Computed values

substitutional Mn on Al sites at the Σ3 (111)[11̄0] STGB in CsCl-structured NiAl, 1.76 solutes per nm² of boundary | DFT-LDA | magnetic moment at the Mn solute site: 3.37 Bohr magnetons
electron-impact ion-pair formation from gas-phase Hf(CF₃)Cl₃ yielding HfCl₃⁺ and CF₃⁻ | r2SCAN-D4//ωB97X-D3(BJ) (remark: not checked against measurements) | thermodynamic threshold (T = 0 K): 9.26 eV